We ran binary-encounter-Bethe (BEB) theory on G0W0 levels//ωB97X-D3(BJ) on gaseous Bi(NMe2) (name: (dimethylamido)bismuth) (remark: not checked against measurements; a ground state's spin is unsure) and found that its electron energy at the peak of the ionization cross section is 62 eV.
We ran optB88-vdW//rev-vdW-DF2 on the reaction Mo(CH2CHCH2)Cp(CO)2* → Mo(CH2CCH2)Cp(CO)2* + H* on Mo(321) precovered with 10.8 O per nm² (supercell area of 1.67 nm²) (remark: the same calculation in rev-vdW-DF2 missed its lab check on clean surfaces' barriers; the clean surface was searched harder than the layer; it binds differently on the clean surface) and found that its energy of the transition state less that on the clean surface, both relative to the gas is 4.90 eV.
We ran r²SCAN on carbon-doped ZrO$_2$, monoclinic P21/c polymorph, 1.56% anion-site substitution, 1.56% of O sites vacant as compensation (supercell of Zr$_{32}$CO$_{62}$, σ$_{ij}$ = 0 for all components) and found that its mean static permittivity (at fixed strain) is 20.1, its lowest principal static permittivity (at fixed strain) is 17.1, its middle principal static permittivity (at fixed strain) is 21.1 and its highest principal static permittivity (at fixed strain) is 22.1.
When W on the Hf site (WHf) in ZrHfO$_4$ (space group Pc, No. 7) (polar orthorhombic phase, Hf and Zr in alternate (001) planes, charge -1, spin 3/2, about C1 symmetry, nucleus: W with 6 O at 2.06 to 2.21 Å, part of the defect and with the most spin) is calculated with r2SCAN on HSE06 geometries, the net spin on the atom (in its Voronoi cell) is 2.131 electrons.
When a defect pair of Nb on the Hf site and Sr on the Hf site (NbHf–SrHf) in monoclinic HfO$_2$ (charge 0, spin 1/2, about C1 symmetry, nucleus: O with 2 Hf at 2.03 to 2.09 Å, 1 O at 2.08 Å and 1 Sr at 2.37 Å, with the most spin) is calculated with r2SCAN on HSE06 geometries (remark: this charge is never the stable one; in a test radical the isotropic part was over 25% off the all-electron value), the isotropic ¹⁷O hyperfine coupling a is -81.7 MHz and the axial ¹⁷O hyperfine coupling b (A∥ = a + 2b) is -84.9 MHz.
We ran r²SCAN on SiO$_2$ (space group P4$_2$/mnm, No. 136) (rutile structure, uniaxial tensile stress along [110]) (remark: past the first instability in r2SCAN) and found that its transverse strain (perpendicular to the load and to [001], at 5% tensile strain) is 0.5 %, its transverse strain (perpendicular to the load and to [001], at 7.5% tensile strain) is 0.9 %, its transverse strain (perpendicular to the load and to [001], at 10% tensile strain) is 1.3 %, its transverse strain (perpendicular to the load and to [001], at 12.5% tensile strain) is 1.9 %, its transverse strain (perpendicular to the load and to [001], at 15% tensile strain) is 2.5 % and its transverse strain (perpendicular to the load and to [001], at 17.5% tensile strain) is 3.1 %.
When polar orthorhombic (Pca21) ZrO2 with Eu on 12.5% of the cation sites and compensating vacancies on 3.12% of the O sites (stress-free, one quasi-random Zr28Eu4O62 cell) is calculated with HSE (remark: not checked against measurements; a more distorted form of the stress-free polar phase is lower), the Hill bulk modulus is 198 GPa and the Hill shear modulus is 88 GPa.
When a defect pair of Al on the Si site and P on the Si site (AlSi–PSi) in Si$_2$N$_2$O (space group Cmc2$_1$, No. 36) (defect charge -1, electron spin 1/2, point symmetry ~C1) is calculated with HSE (remark: this charge is never the stable one), the net spin on all the Al atoms is 0.00 electrons, the net spin on all the N atoms is 0.30 electrons, the net spin on all the O atoms is 0.21 electrons, the net spin on all the P atoms is 0.44 electrons and the net spin on all the Si atoms is 0.05 electrons.
We ran RPBE on rescaled r2SCAN geometries on a neutral Ni vacancy in NiSi2 (space group Fm-3m) (removed Ni referred to the pure element) (remark: not checked against measurements) and found that its formation energy is 2.2 eV.
We ran r2SCAN+rVV10 on a neutral S atom on N's site in clean Ga-adatom GaN(000$\bar{1}$)-(2×2) surface (1.05 nm² supercell) (remark: the polar slab has an unscreened field; the reference has a trapped carrier, so it depends on that one's depth) and found that its Bader charge of the S atom (in the top atomic layer (a site that bears an adatom)) is -1.01 e, its Bader charge of the S atom (in the top atomic layer (a threefold site)) is -0.95 e, its Bader charge of the S atom (in the third atomic layer) is -1.05 e and its Bader charge of the S atom (in the fifth atomic layer) is -1.06 e.
When the band of the Si-H stretch of SiH bonded to three Si (one mode per cell) at the reacting site after the step N-H* + Hf(NEtMe)4 → N-Hf(NEtMe)3* + HNEtMe on silicon (100)-(2×1) surface with one NH$_2$ group and one hydrogen atom per dimer and the groups lined up on one side of the row (1.2 nm² surface cell) is calculated with r2SCAN+rVV10 (remark: the product may have lower forms), the harmonic wavenumber is 2181 cm-1, the anharmonic wavenumber (Morse estimate) is 2103 cm-1 and the harmonic wavenumber with D in place of H is 1568 cm-1.
When a short-circuited Cu(001)/PbTiO$_3$(001)/Cu(001) capacitor with a tetragonal P4mm film (TiO$_2$-terminated film of 17 cation planes between fcc Cu electrodes strained to fit it, abrupt single-domain) is calculated with RPBE on r2SCAN+rVV10 geometries (remark: the same calculation in r2SCAN+rVV10 missed its lab check; the electrode is strained by up to 8.7%; carriers spilled into the film in r2SCAN+rVV10, so barriers and fields reflect a pinned band edge, not the interface; includes any change in the interface's bonding), the change in the electron barrier on polarization switching (pointing away from the electrode minus toward it) is 0.92 eV.
We ran TASK on r2SCAN geometries on InSb (F-43m) with Pb on 3.12% of the In sites (4.5×10²⁰ cm⁻³) (periodic array of neutral dopants, at the undoped r2SCAN+rVV10 lattice, no spin-orbit coupling) (remark: not checked against measurements; its carriers are neither clearly free nor bound) and found that its magnetic moment per dopant is 0.66 μB, its magnetic moment on Pb is 0.07 μB and its magnetic moment on Pb's neighbors is 0.36 μB.
When chlorine loss from adsorbed SiH$_2$Cl$_2$ (SiH$_2$Cl$_2$* → SiH$_2$Cl* + Cl*) on the Si-terminated C54-TiSi$_2$(111) slab carrying 1.7 preadsorbed C$_6$H$_6$/nm² (supercell area of 1.82 nm²) is calculated with optB88-vdW//rev-vdW-DF2 (remark: not checked against measurements; it may split as it lands), the reaction energy (each species adsorbed separately) is -0.39 eV.
We ran ωB97X-D3(BJ) on the vapor-phase conversion of RhF$_6$ to Rh(CH$_3$C(O)O)F$_5$ by protonolysis with CH$_3$C(O)OH (byproduct HF) and found that its activation entropy at 298 K and 1 bar (from separated reactants, quartet path) is -121.2 J/(mol K) and its zero-point contribution to the activation enthalpy (from separated reactants, quartet path) is -8.9 kJ/mol.
When N$_2$H$_4$(a) → NH$_2$NH(a) + H(a) on Ir(111) precovered with 1.9 hexafluoroacetylacetonato ligands/nm² (1.61 nm² cell, hfac: hexafluoroacetylacetonate) is calculated with harmonic transition-state theory on r2SCAN+rVV10//rev-vdW-DF2 (remark: the same calculation in rev-vdW-DF2 missed its lab check on clean surfaces' barriers; the barrier may be too high, as the path starts above the reactants' lowest state; any barrier to entering the layer is left out), the log10 of the reaction probability per collision from the gas (300 °C, if the layer doesn't block it) is 0.0.
We ran optB88-vdW on rev-vdW-DF2 geometries on an ordered monolayer of the alcohol C8H18O (R-OH → RO* + ½ H2, R = octyl) on bare Al(111) surface (3.63 molecules/nm², 1 per cell) (remark: not checked against measurements; a thicker slab binds a little more weakly) and found that its reaction energy per molecule (from the uncoated surface and the gas, negative if favourable) is -2.09 eV.
When a wurtzite Al$_{0.86}$B$_{0.14}$N(0001) capacitor with N-terminated WN(0001) electrodes under short-circuit boundary conditions (monodomain layer 8 cation planes thick, lower-fraction cation ordered into zigzag chains, abrupt junctions, WN (NiAs prototype) strained to be commensurate with the layer) is calculated with r2SCAN+rVV10 (remark: not checked against measurements; the electrode is strained by up to 5.5%; an electrode reconstructed), the out-of-plane polarization in the film's middle as a share of the bulk's is 101 %.
When an Al atom (in C3H8AlO2; bonded to 2 O, and to 2 O of the surface) of the adsorbed product of the step O-AlMe(OiPr)* + H2O → O-Al(OH)(OiPr)* + CH4 (earlier: AlMe2(OiPr) monomer binds at O-H and loses Me as CH4) on amorphous Ta$_2$O$_5$ surface at a coverage of 4.7 OH per nm² (adsorbate coverage of 0.79 per nm²) is calculated with PBEsol ΔSCF on r2SCAN+rVV10 geometries (remark: its lab check passed, but had no case like this; one small patch, and a learned potential made the glass; the surface is metastable, as it has a lower form; its calibration, in a metal, may not carry over; the product may have lower forms), the core-level Al 2p3/2 binding energy (from the vacuum level of the adsorbate-free surface, calibrated to one measured line) is 78.37 eV.
We ran harmonic transition-state theory on RPBE//rev-vdW-DF2 on the transfer of CH$_3$C(O)CHC(CH$_2$)O from adsorbed Ni(CH$_3$C(O)CHC(CH$_2$)O) onto the Al-terminated NiAl(100) surface leaving Ni as an adatom and found that its log10 of the forward rate constant in s⁻¹ (200 °C) is 3.5, its log10 of the forward rate constant in s⁻¹ (300 °C) is 5.1, its log10 of the forward rate constant in s⁻¹ (400 °C) is 6.2 and its log10 of the backward rate constant in s⁻¹ (300 °C, per site at unit coverages) is 0.9.
We ran r2SCAN+rVV10 on acetic acid adsorbed on hydroxylated α-Al2O3(1-102), with 4.1 terminal OH and 4.1 bridging OH per nm² (non-dissociative adsorption, θ = 0.82 nm⁻²) (remark: a bond of the surface opens) and found that its shortest bond from adsorbate O to surface Al is 1.78 Å, its shortest bond from adsorbate C to surface O is 1.43 Å, its shortest hydrogen bond (O-H···O, from the adsorbate's H to the acceptor) is 1.65 Å, its largest change in C-O bond length on adsorption is 0.155 Å, its largest change in O-H bond length on adsorption is 0.036 Å and its largest change in C-C bond length on adsorption is 0.023 Å.
We ran transition-state theory on r2SCAN+rVV10 on the etch step CF3I(g) → CF3 (on 1 O and 1 Zr) + I (on 2 Zr), with the surface's O-Zr formed (CF3I breaking its C-I bond) on bare m-ZrO$_2$(001) surface (1.07 nm² supercell) (remark: not checked against measurements; the surface is metastable, as it has a lower form) and found that its log10 of the rate of crossing the barrier in s⁻¹ (from the gas at 1 Torr, per free site, 25 °C) is -15.1, its log10 of the rate of crossing the barrier in s⁻¹ (from the gas at 1 Torr, per free site, 250 °C) is -8.2, its log10 of the rate of crossing the barrier in s⁻¹ (from the gas at 1 Torr, per free site, 600 °C) is -4.3, its log10 of the rate constant of crossing the barrier in s⁻¹ (from the adsorbed state, 25 °C) is -15.0, its log10 of the rate constant of crossing the barrier in s⁻¹ (from the adsorbed state, 250 °C) is -3.3 and its log10 of the rate constant of crossing the barrier in s⁻¹ (from the adsorbed state, 600 °C) is 3.0.
When the gas-phase protonolysis of the In–Cp bond in CpIn by HI, giving InI + CpH is calculated with ωB97M-V//ωB97X-D3(BJ) (remark: this method missed its lab check on activation energies), the activation enthalpy at 298 K (from separated reactants, singlet path) is 46.2 kJ/mol.
We ran transition-state theory on r2SCAN+rVV10 with PBEsol's prefactor on one adsorbed Pt atom on an Ru(10$\bar{1}$0) substrate (remark: this method missed its lab check on barriers; the slab's magnetism may be an artefact; the prefactor is assumed, and may be tenfold off) and found that its rate per path of exchange with a surface atom (25 °C) is 4.1e-20 s⁻¹, its rate per path of exchange with a surface atom (100 °C) is 1.2e-13 s⁻¹, its rate per path of exchange with a surface atom (250 °C) is 3.1e-06 s⁻¹ and its rate per path of exchange with a surface atom (400 °C) is 0.039 s⁻¹.
When H interstitial near the interface of a-SiO$_2$ and the ($\bar{2}$01) face of β-phase Ga$_2$O$_3$ (0.1 Å into the β-Ga2O3 from interface 2, bonded to 1 O at charge +1, bonded to 1 Ga at charge -1) is calculated with HSE (remark: one site in one model; its depth differs with its charge), the net spin moment (charge state -1) is 0.00 μB, the length of the H atom's shortest bond, to Ga (charge state -1) is 1.536 Å and the intrinsic atomic orbital (IAO) charge of the H atom (charge state -1) is -0.12 e.
When a single Na adatom on monolayer MoSe$_2$ is calculated with GGA-PBEsol (remark: the same calculation in r2SCAN+rVV10 missed its lab check on metal adatoms), the adsorption energy from the free atom (negative if bound) is -0.932 eV.
We ran r2SCAN+rVV10 on a shorted capacitor of wurtzite Al0.67Sc0.33N (0001) between Ti-ended TiN(111) electrodes (8 cation planes thick, ordered alloy with zigzag chains of the rarer cation, rock-salt TiN strained to fit the film, abrupt single-domain model, polarized from bottom to top, with one N vacancy in the layer of cation plane 5 from the bottom, one per 55 Å², neutral cell, planes counted from the interface that the polarization points away from) (remark: not checked against measurements; the electrode is strained by up to 5.6%) and found that its defect-induced band shift relative to the Fermi level in cation plane 1 is -0.08 eV, its defect-induced band shift relative to the Fermi level in cation plane 2 is -0.31 eV, its defect-induced band shift relative to the Fermi level in cation plane 3 is -0.53 eV, its defect-induced band shift relative to the Fermi level in cation plane 4 is -0.76 eV, its defect-induced band shift relative to the Fermi level in cation plane 5 is -1.00 eV and its defect-induced band shift relative to the Fermi level in cation plane 6 is -0.62 eV.
We ran HSE on Be on Ge's site in alpha-quartz GeO2 (space group P3121) and found that its distance from the Be atom to its nearest neighbour, O (charge -1) is 1.57 Å, its displacement of the Be atom from the lattice site (charge -1) is 0.18 Å, its distance from the Be atom to its nearest neighbour, O (charge -2) is 1.62 Å and its displacement of the Be atom from the lattice site (charge -2) is 0.03 Å.
When the reaction Rh(Cp)* → Rh(cyclo[CCHCHCHCH])* + H* on Al/Rh-terminated RhAl(110) precovered with 3.0 Cl per nm² (1.01 nm² cell) is calculated with optB88-vdW//rev-vdW-DF2 (remark: this method puts whole depositions too far uphill), the reaction energy (each species adsorbed separately) is 0.49 eV.
When an O atom (bonded to 1 Ga and 2 Zn; 2.90 Å from the defect) at an O vacancy (charge 0; the missing O was bonded to 1 Ga and 2 Zn; nearest metals Ga at 1.5 Å, Zn at 1.8 Å, Zn at 2.1 Å, Ga at 2.8 Å and Ga at 3.3 Å) in amorphous Ga-Zn oxide (Ga:Zn = 1:1) is calculated with HSE06 on r2SCAN geometries (remark: such values missed their lab check; a learned potential made the glass; the sign means little, as η is near 1), the quadrupole coupling C_Q of ¹⁷O is 5.39 MHz.
We ran RPBE//r2SCAN+rVV10 on the reaction CH3* + H* → CH4(g) (recombinative desorption) at two bonded surface atoms (Ga-CH3 and Sb-H) on otherwise adsorbate-free GaSb(110) surface (1.58 nm² supercell) (remark: r2SCAN+rVV10 missed its lab check on barriers) and found that its activation barrier is 1.29 eV and its reverse barrier (from the adsorbed products) is 2.01 eV.
When interstitial H near the Al$_2$O$_3$/In-terminated InAs(001) interface (2.0 Å into the InAs from interface 2, the lower cation-terminated (001) face of InAs against Al2O3, bonded to 1 As at charge +1, bonded to 1 In at charge -1) is calculated with HSE (remark: one site in one model; this method missed its lab check), the isotropic In-115 hyperfine coupling of the atom with the most spin (charge state 0) is 2069.8 MHz.